Calculated properties

Q: What does G0W0@ωB97X-D3(BJ)//ωB97X-D3(BJ) give for gaseous WF3(OH) (name: trifluoro(hydroxo)tungsten) (remark: not checked against measurements)?
A: The binding energy of occupied level 7 counted down from the HOMO, degenerate levels counted once is 16.2 eV, the binding energy of occupied level 8 counted down from the HOMO, degenerate levels counted once is 16.3 eV, the binding energy of occupied level 9 counted down from the HOMO, degenerate levels counted once is 17.2 eV, the binding energy of occupied level 10 counted down from the HOMO, degenerate levels counted once is 17.9 eV, the binding energy of occupied level 11 counted down from the HOMO, degenerate levels counted once is 19.8 eV and the binding energy of occupied level 12 counted down from the HOMO, degenerate levels counted once is 32.2 eV.

Q: What does DD-PBE0 give for interstitial H in amorphous In-Zn oxide (In:Zn = 1:5) (mean over sites) (remark: a learned potential made the glass; not checked against measurements; some of its traps are shallow in r2SCAN, and may ionise in a larger cell)?
A: The energy difference at charge -1 (hydroxyl next to two trapped electrons minus hydride) is -0.15 eV.